First-principles data

Q: What does DFT (r2SCAN) give for heavily lead-doped ZnO (P63mc, 6.25% of the zinc replaced, 2.6×10²¹ dopant atoms/cm³) (neutral dopant in a 3m configuration, repeated periodically, cell clamped at the dopant-free r2SCAN lattice) (remark: not checked against measurements)?
A: The average first-shell distance around lead is 2.288 angstrom, the shortest nearest-neighbour bond length at the lead atom is 2.234 angstrom, the maximum nearest-neighbor (NN) distance d<sub>max</sub> of Pb is 2.451 angstrom, the off-centre displacement of lead is 0.21 angstrom and the average nearest-neighbor distance of the replaced atom in the undoped crystal is 1.973 angstrom.